DFT results

Q: What does r²SCAN molecular dynamics give for one impact of a neutral 25 eV Ne atom on bare W(110) (incident along the normal, on a line that passes 0.87 Å from W at the top and 0.84 Å from W 2.1 Å below the top, slab at 0 K) (remark: one trajectory, not a mean)?
A: The Ne projectile depth at deepest penetration (from the topmost host atom, positive downward) is -0.91 Å, the distance of closest approach between the projectile and any W atom is 1.41 Å and the highest single-atom tungsten recoil energy in the target is 4.53 eV.